Calculations on the (100) surface of Ru3CoAl4 (I4/mmm, #139) (4.2-Å-thick slab) with PBEsol yield a surface energy γ of 2.59 J/m^2.
Calculations on the (110) surface of VRh (P4/mmm, #123) (3.8-Å-thick slab) with HSE06 (remark: doubtful: it includes the strain energy of another functional's geometry) yield a surface energy γ of 2.70 J/m^2.